Computed values

We ran AM05 on AlIn3Ga2Te6 (space group Cm) (remark: doubtful: it includes the strain energy of another functional's geometry) and found that its In$_2$GaTe$_3$–Al$_2$GaTe$_3$ mixing energy (C2/m endmembers as reference) is -1.330 meV/atom.
When monoclinic Al$_3$InGa$_2$Te$_6$ (space group Cm) is calculated with AM05 (remark: doubtful: it includes the strain energy of another functional's geometry), the In$_2$GaTe$_3$–Al$_2$GaTe$_3$ mixing energy (C2/m endmembers as reference) is 1.282 meV/atom.